First-principles data

C15 TaV2 (Fd-3m), (110) surface by LDA -> surface energy 3.14 J m⁻²